First-principles data

| Compound | Space group | System | Method | Remark | Surface formation energy [J m-2] |
|---|---|---|---|---|---|
| L12 NbZn<sub>3</sub> | Pm-3m, #221 | (111) face, 9.1 Å film | PET-OMat-S (machine-learned potential) | - | 1.70 |
| Ta2O5 | Pmmn | (010) surface, 6.5 Å film | GGA-PBEsol | - | 0.78 |
| L10 AuAg | P4/mmm | (101) surface, 12.0 Å film | PW91 | doubtful: it includes the strain energy of another functional's geometry | 0.72 |
| Au1 Co1 Mn2 | P4/mmm, #123 | (110) face, 6.3 Å film | GGA-PBEsol | not the ground state | 1.87 |
| Ir1 Pd1 Si2 | Pmn2<sub>1</sub>, #31 | (100) face, 7.0 Å film | r²SCAN | doubtful: it includes the strain energy of another functional's geometry | 1.99 |
| Hf2 N3 Nb1 | Immm, #71 | (001) face, 19.0 Å film | SevenNet-l3i5 (machine-learned potential) | - | 2.25 |
| perovskite lutetium chromite | - | (100) face, 11.0 Å film | PET-OMat-S (machine-learned potential) | not the ground state | 1.59 |
| Al2 Co2 Ga1 | P3m1, #156 | (11-20) face, 4.0 Å film | SevenNet-0 (machine-learned potential) | - | 1.65 |
| MoPt2-type VPt<sub>2</sub> | - | (001) face, 12.6 Å film | PET-MAD-S 1.6 (machine-learned potential) | - | 2.15 |
| rock-salt scandium nitride | - | (001) face, 9.0 Å film | WC | - | 1.35 |
| N1 Nb1 Ta1 | P3m1, #156 | (11-20) face, 7.7 Å film | GGA-PBEsol | - | 2.99 |
| O4 Ru1 Ti1 | Cmmm, #65 | (010) face, 6.7 Å film | CHGNet 0.3.0 (machine-learned potential) | - | 0.37 |
| Ba1 S3 Se1 | P2<sub>1</sub>/m, #11 | (100) face, 10.9 Å film | GGA-PBEsol | - | 0.31 |
| Mn1 Pd1 Te2 | P-3m1, #164 | (11-20) face, 4.1 Å film | MACE-MPA-0 (machine-learned potential) | - | 0.16 |
| Re1 Ru1 | R-3m, #166 | (11-20) face, 8.1 Å film | PET-OMAD-S (machine-learned potential) | - | 3.24 |
| rutile tungsten dioxide | P4<sub>2</sub>/mnm, #136 | (100) face, 7.5 Å film | r²SCAN | - | 1.88 |